Calculations on VAu3S3Te in R3m with LDA (remark: doubtful) yield an electron band mass of 1.77 mₑ.
With r2SCAN+rVV10, we obtain for ICl3 in P-1 (at 1 GPa) (remark: doubtful) an electron band mass of 0.60 mₑ.